α-cristobalite SiO2(101) with 4.9 single silanols per nm², Mo atom (in C10H23MoN3; bonded to 3 N, and to O of the surface) of the adsorbed product of the step O-Mo(NtBu)2(NMe2)* + O → O-Mo(NtBu)2(NMeCH2)* + OH (earlier: Mo(NtBu)2(NMe2)2 binds at O-H and loses NMe2 as HNMe2), coverage 0.61 per nm²; PBEsol ΔSCF on r²SCAN+rVV10 geometries (remark: not checked against measurements; the product may have lower forms; about the mean of a spin-split line; less sure for a transition metal in a compound); core-level Mo 3d5/2 binding-energy shift (relative to Mo bonded to 4 N in gaseous Mo(NtBu)2(NMe2)2): 0.46 eV
BaMgSi in P4/nmm, r2SCAN structure; r²SCAN with spin–orbit coupling + Boltzmann transport with a constant mean free path (remark: the same calculation in r2SCAN missed its lab check; its Fermi surface is small, so slight doping could change this greatly; the mean Hall coefficient's sign depends on the scattering that is assumed; so anisotropic that a polycrystal's value can lie far from the mean); ordinary Hall coefficient R$_{0}$ at 295 K in a weak field parallel to a (negative for electron-like carriers): -18.6 ×10⁻¹⁰ m³/C; 295 K low-field ordinary Hall coefficient (B along c, electrons negative, holes positive): 39.7 ×10⁻¹⁰ m³/C; direction-averaged ordinary low-field Hall coefficient R$_{H}$ at 295 K (negative for electrons): 0.825 ×10⁻¹⁰ m³/C
sapphire (Al$_{2}$O$_{3}$), Si-for-Al substitution paired with interstitial H ($\mathrm{Si_{Al}}$–$\mathrm{H_{i}}$), global-minimum configuration found for each charge state; DD-r²SCAN (remark: the supercell may bias an open shell's anisotropy; not checked against measurements); minimum principal component of the elastic dipole tensor, charge state -1, Fermi level at the valence band maximum (positive for expansion): 9.8 eV; intermediate principal value of the elastic dipole tensor (positive = expansive) for charge state -1, Fermi level at the VBM: 21.2 eV; P$_{max}$(q = -1, E$_{F}$ = E$_{VBM}$), largest eigenvalue of the elastic dipole tensor (positive = expansion): 21.2 eV
RuO(EtCp) adsorbed on Ru(0001); rev-vdW-DF2; net atoms-in-molecules (AIM) charge of the adsorbate: -0.47 e; ΔΦ (after minus before adsorption) at one adsorbate per 1.02 nm²: -1.08 eV; upper end of the adsorbate's harmonic vibrational spectrum: 3153 cm⁻¹
reaction 4 RuSi(s) + [RuCl2(CO)3]2(g) → 3 SiO2(s) + 6 Ru(s) + 6 C(s) + SiCl4(g); RPBE//rev-vdW-DF2 (remark: this method missed its lab check, putting depositions too far uphill); reaction energy without zero-point or thermal corrections: -10.57 eV; Gibbs free energy of reaction at 200 °C and 1 bar partial pressure of each gas: -9.18 eV; Gibbs free energy of reaction at 300 °C and 1 bar partial pressure of each gas: -8.91 eV; Gibbs free energy of reaction at 400 °C and 1 bar partial pressure of each gas: -8.63 eV
SiHOH_ads → SiOH_ads + H_ads on silicon-terminated tetragonal WSi$_{2}$(112); RPBE//rev-vdW-DF2 (remark: not checked against measurements); reaction energy relative to isolated adsorbed species, without coadsorbate interactions: -0.18 eV
monoclinic HfO2 in P21/c, interstitial Ag, charge +1, atom: Ag with 6 O at 2.13 to 2.64 Å and 3 Hf at 2.57 to 2.84 Å, part of the defect; r2SCAN; QTAIM atomic charge of Ag in the ground state: 0.52 e
zinc-blende SiGe, C-for-Si substitution paired with the Si vacancy ($\mathrm{C_{Si}}$–$\mathrm{V_{Si}}$), alloy with ordered site occupancy, spin-only moment 0 μ_B at charge state 0, 1 μ_B at charge state -1; r2SCAN (remark: the same atoms are lower as another defect; the spin is unsure; such values missed their lab check); PL FWHM (0 K, electron capture, initial charge 0): 0.06 eV
5-layer stack of WS2 in AbA BcB AbA BcB CbC stacking, registry given bottom first, anions in caps; rev-vdW-DF2 with spin-orbit coupling (remark: not checked against measurements); vacuum-aligned VBM at Γ (upper-side vacuum): -5.377 eV; wavefunction weight on layer 1 from the bottom at the valence band edge E$_{v}$: 6 %; wavefunction weight on layer 2 from the bottom at the valence band edge E$_{v}$: 26 %; wavefunction weight on layer 3 from the bottom at the valence band edge E$_{v}$: 34 %; wavefunction weight on layer 4 from the bottom at the valence band edge E$_{v}$: 27 %; wavefunction weight on layer 5 from the bottom at the valence band edge E$_{v}$: 6 %
Al-doped, O-deficient anatase TiO$_{2}$ (4 Al_Ti + 2 V_O in 8 f.u.), relaxed to zero stress, lowest-energy configuration sampled, SG P1, axes as in ideal anatase, a ≤ b; r²SCAN+rVV10 (remark: not checked against measurements; the anatase cell is probably only metastable; the anatase cell is partly reconstructed; an anion lies between two sites, so this means little; includes local shifts around the defects); average Ti polar off-centering along a: 0.008 Å; mean Ti polar displacement ⟨u$_{b}$⟩: 0.246 Å; mean polar displacement Δ_Ti along c: 0.151 Å; ionic polarization calculated from formal charges: 39.2 μC/cm2
an isolated pair of neutral Mg and Zn atoms, lowest electronic state found, the interaction energy over the bare nuclei's repulsion; scalar-relativistic r²SCAN (remark: not checked against measurements); Coulomb screening function at an internuclear distance of 0.5 Å: 0.0691; Coulomb screening function at an internuclear distance of 0.6 Å: 0.0481; Coulomb screening function at an internuclear distance of 0.7 Å: 0.0343; Coulomb screening function at an internuclear distance of 0.8 Å: 0.0236; Coulomb screening function at an internuclear distance of 0.9 Å: 0.0161; Coulomb screening function at an internuclear distance of 1 Å: 0.0112
abstraction SiF$_{4}$(g) + SiH$_{3}$(g) → SiF$_{3}$(g) + SiH$_{3}$F(g); r²SCAN-D4//ωB97X-D3(BJ) (remark: the same calculation in ωB97M-V missed its lab check on activation energies); ΔH‡(298 K) relative to separated reactants on the doublet surface: 104.2 kJ mol⁻¹
gas-phase dissociative ionization e⁻ + P(OEt) → P + OEt⁺ (rearranged) + 2 e⁻; CCSD(T)//ωB97X-D3(BJ) (remark: not checked against measurements); thermochemical onset at 0 K: 9.52 eV
NH$_{2}$NH on Mo(321); optB88-vdW//rev-vdW-DF2 (remark: the same calculation in rev-vdW-DF2 missed its lab check); reaction energy of formation from gaseous NH$_{3}$ and gaseous H$_{2}$: -0.36 eV
Rb$_{2}$LaNb$_{2}$O$_{7}$ in Cmcm, structure relaxed with r2SCAN, axes chosen so that a > b > c; LAK; average carrier speed at the Fermi level: 5.65 ×10⁵ m/s
clean (111) surface of iridium, C atom (bonded to H and 2 C, and to Ir of the surface; one of 6 alike) of intact adsorbed benzene, surface coverage 0.98 nm⁻²; RPBE ΔSCF on r²SCAN+rVV10 geometries (remark: not checked against measurements); core-level C 1s binding-energy shift (relative to C bonded to H and 2 C in gaseous C6H6, after adding the adsorbate-free surface's work function): -0.60 eV
Ce-alloyed polar Pca2₁ Hf$_{0.5}$Zr$_{0.5}$O$_{2}$ with Ce on 6.25% of cation sites, (001) film, +2% biaxial strain, one Hf$_{15}$Zr$_{15}$Ce$_{2}$O$_{64}$ SQS; LDA (remark: not checked against measurements); direction-averaged clamped-strain static permittivity: 26.2; out-of-plane static dielectric constant at fixed strain: 26.4; direction-averaged optical permittivity: 5.51; low-frequency dielectric constant along [100], the long axis, at constant strain: 22.7; static dielectric constant along b at fixed strain: 29.6; static dielectric constant along the polar c axis at fixed strain: 26.4
4H-SiC, Au-for-Si substitution ($\mathrm{Au_{Si}}$), 4H phase, 1×10²⁰ defects/cm³ on Si h sites, -1 charge state, spin moment 2 μ$_{B}$ each, excluding scattering by free carriers; PBEsol (partly with r²SCAN force constants) + T-matrix and Boltzmann transport (remark: the same calculation in r2SCAN missed its lab check on dopants that give free carriers; the defect's scattering is probably a little low; leaves out scattering by the defect's spin or reorientation; from a small supercell, whose images affect the defect strongly; rough, as its distortion may be an artifact of one k-point; the force constants are rough; sensitive to a small gap between the defect's levels); κ$_{L}$ (⊥ c, 300 K): 97.8 W/m·K; κ$_{L}$ ∥ c at 300 K: 90.8 W/m·K
gas-phase fragmentation of the rearranged MoH$_{2}$F$_{3}$⁺ cation to F⁺ and neutral MoH$_{2}$F$_{2}$; ωB97M-V//ωB97X-D3(BJ) (remark: not checked against measurements; a ground state's spin is unsure); dissociation energy at 0 K: 12.97 eV
R-stacked bilayer MoS$_{2}$ sliding from the AbA BcB to the AbA CaC configuration, compressed along the stacking direction at 0.5 GPa, stacking written bottom first, anions in caps; r²SCAN+rVV10 (remark: not checked against measurements); second-order 2D elastic constant C$_{11}$ of a single sheet: 144.5 N/m; second-order 2D elastic constant C$_{12}$ of a single sheet: 36.0 N/m
aqueous deprotonation reaction [CoCl$_{2}$(H$_{2}$O)$_{4}$]⁺ → [CoCl$_{2}$(OH)(H$_{2}$O)$_{3}$] + H⁺; DLPNO-CCSD(T)/CBS//B3LYP-D4 plus ωB97M-V/SMD solvation with no outer waters and a literature proton hydration energy (remark: the same calculation in ωB97M-V/SMD missed its lab check; the method's mean absolute error on like measurements is 4.4 log units; a closed shell was kept, though an open one is lower; a large T1 diagnostic); pK_a at 25 °C: -0.1
H-terminated Si(100)-(2×1) (one H per dimer atom), adsorbed product of the step Si-H* + Ir(acac)3 → Si-Ir(acac)2* + Hacac, surface coverage 0.85 nm⁻²; r²SCAN on r²SCAN+rVV10 geometries (remark: the product may have lower forms); vacuum-level shift upon adsorption (vs. the adsorbate-free surface): -1.02 eV
splitting of a free N$_{2}$O molecule into neutral NO and N fragments, parent molecule: nitrous oxide; r²SCAN-D4//ωB97X-D3(BJ) (remark: not checked against measurements); dissociation energy at 0 K: 5.13 eV
α-Si$_{3}$N$_{4}$ in P31c, Cr-for-Si substitution ($\mathrm{Cr_{Si}}$), Wyckoff position 6c, coordinated by 4 N at an average distance of 1.74 Å; DD-RSH-CAM (remark: a further charge may be stable; this method missed its lab check); most positive thermodynamically stable charge state: 1 e